| formula | system | theory | remark | C_Q (e²qQ/h) of ⁷¹Ga [MHz] | EFG tensor asymmetry |
|---|---|---|---|---|---|
| amorphous InGaZnO4 of low density (5.24 g/cm³) | Ga atom (bonded to 4 O; 3.35 Å from the defect) at interstitial H (charge -1; as H on metal; nearest metals Zn at 1.7 Å, Zn at 1.8 Å, Ga at 3.3 Å, In at 3.5 Å and In at 3.6 Å) | DFT-r2SCAN | such values missed their lab check; a learned potential made the glass; usually not the lowest form at this charge; includes a lasting rearrangement of the glass; the sign means little, as η is near 1 | 14.4 | 0.95 |